Computed values

Task: estimate the r2SCAN+rVV10 result for the band of the antisymmetric N-C stretch of CH bonded to two C and N (mixed with the rock of CH3 bonded to C; one mode per cell) at the reacting site after the step SiH3(NiPr2) → SiH3* + NiPr2* on Ru(0001) with no preadsorbed species (1.0 nm² cell) (remark: such values missed their lab check in r2SCAN+rVV10; the product may have lower forms).
Answer: harmonic normal-mode frequency 967 cm-1 and ν̃_harm with H replaced by ²H 793 cm-1

Task: estimate the one-shot HSE06 on r2SCAN+rVV10 orbitals and geometries result for a freestanding ZnO thin film with (100) surfaces and 8 cation layers derived from the Fm-3m rocksalt structure (2×2 cell, with 4 H2O taken up on each face per 36 Å² cell) (remark: this method missed its lab check; sensitive to the arrangement of H; the k-mesh can miss a band edge).
Answer: IE from the bulk valence band edge (two-face mean) 6.84 eV

Q: What does r2SCAN+rVV10 give for the etch step (*Ge)(*Si)(*SiH)GeF + HF(g) → (*Ge)(*SiH)GeF2 + *SiH (HF breaking the Ge-Si back bond) on Si0.5Ge0.5(100)-(2×1):H (one H per dimer atom) (at the Ge that starts bonded to F at 1.77, Si at 2.40, Si at 2.46 and Ge at 2.44 Å, whose 2.40 Å bond breaks, 1.22 nm² cell) (remark: its k-points omit Γ, so the gap may be too wide; one random arrangement of the alloy)?
A: The E_HOMO − E_vac of the slab before reaction is -5.38 eV and the slab LUMO energy vs. vacuum before the reaction step is -3.73 eV.

Task: estimate the HSE06 on r2SCAN geometries result for a Ga atom (bonded to 4 O at 1.81 to 1.92 Å) (the higher in coupling of 2 such) in a-Ga2O3 (defect-free, quenched sample 8) (remark: such values missed their lab check; a learned potential made the glass).
Answer: gallium-71 quadrupolar coupling C_Q 32.3 MHz